## a-InGaZnO (In:Ga:Zn = 5:1:6), O atom (bonded to 4 In at 2.13 to 2.38 Å), defect-free, quenched sample 6
DFT-r2SCAN results
remark: such values missed their lab check; a learned potential made the glass
C_Q(¹⁷O): -2.36 MHz
electric field gradient asymmetry parameter: 0.17

## breakdown of CHC already adsorbed on Al/Ru-terminated RuAl(110) into CH* and adsorbed C
optB88-vdW//rev-vdW-DF2 results
remark: not checked against measurements
energy change of the surface reaction, each species adsorbed on its own: -0.34 eV

## 4H-SiC, oxygen–scandium defect pair (Oᵢ–Sc_{Si}), 4H polytype, charge 0, spin 1/2, on the quasi-cubic site of Si, about Cs symmetry, nucleus: Si with 4 C at 1.83 to 1.88 Å, 1.83 Å from the atom with the most spin, mean of 2 alike
DFT-HSE06 results
remark: the isotropic part lacks core polarization
A_iso(²⁹Si): 28.0 MHz
axial component b of the ²⁹Si hyperfine tensor (A∥ = a + 2b): -0.77 MHz

## GaN, magnesium–arsenic defect pair (Mg_{Ga}–As_{N}), in its lowest form at each charge
DFT-r2SCAN results
remark: the pair may not be bound; not checked against measurements
(0/-1) defect level above the top of the valence band: 0.86 eV
pressure coefficient of the (0/-1) transition level relative to the valence band maximum: 3 meV/GPa
pressure dependence of the (0/-1) level depth below E_C, d(E_C − E_T)/dP: 32 meV/GPa

## a-InGaZnO (In:Ga:Zn = 1:4:1), In atom (bonded to 5 O; 3.93 Å from the defect) at an O vacancy (charge 0; the missing O was bonded to 3 Ga; nearest metals Ga at 1.5 Å, Ga at 1.7 Å, Ga at 2.5 Å, Ga at 3.3 Å and Ga at 3.5 Å)
LAK on r2SCAN geometries results
remark: such values missed their lab check, which had only other elements; a learned potential made the glass
¹¹⁵In quadrupole coupling C_Q (eQV_zz/h): 113 MHz

## monoclinic HfO₂ (P2₁/c, monoclinic), yttrium–tungsten defect pair (Y_{Hf}–W_{Hf}), charge 0, spin 1/2, about C1 symmetry, nucleus: W with 7 O at 1.92 to 2.22 Å, part of the defect and with the most spin
DD-PBE0 on HSE06 geometries results
site spin magnetisation (Voronoi-cell integration): 0.750 electrons

## ZrHfO₄ (Pc, monoclinic), yttrium–nitrogen defect pair (Y_{Zr}–N_{O}), polar orthorhombic phase, Hf and Zr in alternate (001) planes, charge +1, spin 1/2, on the O site with 2 Hf and 1 Zr at a mean 2.11 Å, about C1 symmetry, nucleus: Hf with 6 O at 2.07 to 2.29 Å and 1 N at 2.23 Å, 2.23 Å from the atom with the most spin
DD-PBE0 on HSE06 geometries results
site spin magnetisation (Voronoi-cell integration): 0.015 electrons

## alpha-quartz SiO₂ (P3₂21, trigonal), tin–gallium defect pair (Sn_{Si}–Ga_{Si}), charge 0, spin 1/2, about C1 symmetry, nucleus: O with 1 Si at 1.59 Å and 1 Ga at 1.75 Å, 2.78 Å from the atom with the most spin
r2SCAN on HSE06 geometries results
¹⁷O quadrupole coupling constant: -4.97 MHz
site spin magnetisation (Voronoi-cell integration): 0.045 electrons

## lanthanum-substituted HfO₂ in the ferroelectric o-phase (Pca21) with a cation doping level of 6.25%, a compensating vacancy concentration of 1.56% of O sites and sequential dopant filling of adjacent (001) cation layers, stress-free, Hf30La2O63 cell
DFT-PBEsol results
remark: not checked against measurements
bulk modulus K (VRH): 203 GPa
shear modulus G (VRH): 103 GPa

## the reaction AlH(CH3)2* → Al(CH3)2* + H* on Al/Rh-terminated RhAl(110) precovered with 15.8 Al per nm², 1.01 nm² cell
harmonic transition-state theory on rev-vdW-DF2 results
remark: this method missed its lab check on clean surfaces' barriers; the surface itself rearranges
log10 k_fwd (s⁻¹) at 200 °C: 10.2
log10 k_fwd (s⁻¹) at 300 °C: 10.8
log10 k_fwd (s⁻¹) at 400 °C: 11.2
log10 of the reverse rate constant in s⁻¹ at 300 °C, per site at unit coverages: 12.7
base-10 logarithm of the reactive sticking coefficient at 300 °C: 0.0

## pristine (101) facet of anatase TiO₂, C atom (bonded to 3 H and C; one of 2 alike) of intact adsorbed AlMe2(OiPr), coverage 0.86 per nm²
PBEsol ΔSCF on r2SCAN+rVV10 geometries results
remark: not checked against measurements
carbon 1s core-electron binding energy shift (ΔCEBE) relative to C bonded to 3 H and one C in gaseous (CH3)2AlOCH(CH3)2: -0.59 eV

## Ni atom dissolved interstitially in amorphous GeO₂, charge +3, Fermi level at mid-gap, mean over cells' lowest sites
PBEsol on r2SCAN geometries results
remark: not checked against measurements; a learned potential made the glass; charge or spin leaves the guest in some cells; an electronic state is unsure
E_sol vs. bulk Ni: 3.74 eV
solution energy relative to a free nickel atom: -1.72 eV

## Co(0001) (clean surface), surface Co atom (bonded to 2 H and 9 Co; 0.1 Å above the adsorbate-free surface's top heavy atom) beside reacted H2Se (split into Se (on Co) and 2 × H (on Co)), coverage 1.19 per nm²
RPBE ΔSCF on r2SCAN+rVV10 geometries results
remark: its lab check passed, but had no case like this; its calibration, in a metal, may not carry over; other products may be lower; about the mean of a spin-split line
binding energy of the Co 2p3/2 photoemission line (zero at the Fermi level, calibrated using one measured line): 778.14 eV

## a-InGaZnO (In:Ga:Zn = 1:2:1), O atom (bonded to 2 In and 1 Zn; 2.57 Å from the defect) at interstitial H (charge -1; as a hydroxyl; nearest metals Zn at 2.3 Å, Ga at 2.6 Å, In at 2.7 Å, In at 2.7 Å and In at 2.8 Å)
HSE06 on r2SCAN geometries results
remark: such values missed their lab check; a learned potential made the glass; metals trap two of the electrons, and in HSE06 such forms are almost never as stable as charge +1; includes a lasting rearrangement of the glass
C_Q(¹⁷O): 5.35 MHz

## polar orthorhombic (Pca21) HfO2 with Si on 3.12% of the cation sites and Ce on 3.12% of the cation sites, stress-free, one quasi-random Hf30SiCeO64 cell, uniform polarization reversal with oxygen crossing the cation planes, through Pbcm
HSE06 on r2SCAN+rVV10 geometries results
remark: not checked against measurements
activation barrier for ferroelectric switching: 200.6 meV per formula unit

## a-InGaZnO (In:Ga:Zn = 2:1:1), Ga atom (with a share of the trapped electrons; neighbours O at 1.88, 1.92 and 1.99 Å; nearest metal Zn at 2.55 Å; 1.58 Å from the defect) at an O vacancy with one H 3.1 Å away (charge -1; as H on metal; the missing O was bonded to 1 Ga and 2 Zn; the metals nearest to the vacant site are Zn at 1.6 Å, Ga at 1.6 Å, Zn at 2.2 Å, Zn at 2.6 Å and In at 3.3 Å)
LAK ΔSCF on r2SCAN geometries results
remark: not checked against measurements; a learned potential made the glass; the structure isn't a minimum in HSE06; it may ionize in a larger cell; metals trap two of the electrons, and in HSE06 such forms are almost never as stable as charge +1; without the cell's charged background, about 0.2 eV higher per unit of positive charge
Ga 2p XPS binding energy shift vs. the mean over Ga atoms in the defect-free film: -0.76 eV

## gaseous BH3(SMe2), name: (dimethyl sulfide)trihydridoboron
binary-encounter-Bethe (BEB) theory on G0W0 levels//ωB97X-D3(BJ) results
remark: this method missed its lab check
peak total electron-impact ionisation cross-section: 13.4 Å²

## bare bixbyite In2O3(111), surface O atom (bonded to 2 In, and to Si of the adsorbate; 0.2 Å above the adsorbate-free surface's top heavy atom) beside reacted SiHCl3 (split into Cl2HSi (on O) and Cl (on In)), coverage 0.56 per nm²
r2SCAN ΔSCF on r2SCAN+rVV10 geometries results
remark: its lab check passed, but had no case like this; other products may be lower
E_B(O 1s) (adsorbate-free surface E_vac = 0, calibrated to one experimental line): 536.78 eV
O 1s core-level shift with respect to the substrate line: 1.85 eV
initial-state component of the O 1s binding energy shift with respect to the substrate line: 1.02 eV
core-hole screening contribution to the O 1s BE shift relative to the substrate signal: 0.83 eV

## O vacancy near the interface between monoclinic ZrO₂(001) and amorphous SiO₂, ZrO₂ on top, 1.9 Å into the amorphous SiO2 from interface 2, at a site bonded to 2 Si, Fermi level at the VBM of monoclinic ZrO2, against O2 molecules
HISS results
remark: one site in one model; not checked against measurements
E^f (q = +1): 3.95 eV
E^f (q = 0): 5.64 eV

## initially bare monoclinic ZrO2(-111), then modified (O replaced by 2 Cl: 3.0 per nm²), recoil ejection of ZrCl from the surface, kick along the outward normal to the group ZrCl as a whole with ligands that it shared with its neighbours, which has 4 Zr-O, 1 Zr-Cl and 1 Cl-Zr bonds to the surface and whose Zr lies 2.35 Å below the highest atom, 1.33 nm² cell at 0 K
r2SCAN+rVV10 on r2SCAN geometries results
remark: not checked against measurements
energy cost of removing a neutral ZrCl group with both fragment and surface held rigid: 19.27 eV

## CrF₃ (bulk) (R-3c), etch reaction CrF3(s) + 3 Hhfac(g) → Cr(hfac)3(g) + 3 HF(g)
ωB97M-V//r2SCAN+rVV10 results
remark: only r2SCAN+rVV10 has a lab check's verdict
ΔE_rxn per atom removed (overall reaction): 0.97 eV

## monoclinic HfO₂(010) sandwiched between TiN(001) electrodes with an excess of 7.5 O atoms/nm², added O atom (bonded to 6 Ti at 2.15 to 2.48 Å; 4.4 Å into the electrode from the electrode's outer plane) at O on N's site (4.4 Å into the electrode from the electrode's outer plane) in a stack
r2SCAN ΔSCF results
remark: atoms' shifts narrowly missed their lab check; one small model of the interface
O 1s CEBE (zero at E_F, scale calibrated to one measured line): 530.84 eV

## one additional Cl atom incorporated in an amorphous W₂N matrix, mean over cells, without zero-point energy
DFT-r2SCAN results
remark: not checked against measurements; the glass itself settled at a site, which makes this unsure; a cell of the glass isn't fully settled; a most stable site has a host atom moved to another place, and a lower one may have been missed; a learned potential made the glass
energy of solution per solute atom at the most favorable site with respect to gas-phase Cl₂: 0.07 eV

## Ni at the Σ3 (111)[1-10] symmetric tilt grain boundary (coherent twin) in fcc Rh, substituting for Rh, 5.33 solute atoms per nm²
r2SCAN + Landauer transport results
remark: this method missed its lab check on pure metals' clean boundaries; what a magnetic solute adds depends strongly on the functional; the functionals differ on the solute's moment; may not be converged
increase in resistance-area product over the clean boundary: 0.152 fΩ m²
area-normalized resistance: 0.226 fΩ m²
mean probability of electron backscattering at the interface: 33.4 %
areal Landauer conductance: 1.476 ×10¹⁵ S/m²